Computed values

With r²SCAN, we obtain for ThZrPt2Sn2 [R3m] a net spin moment of 0.00 μB/atom.

With r²SCAN, we obtain for Rh2ZnSi [Fm-3m] a net spin moment of 0.00 μB/atom.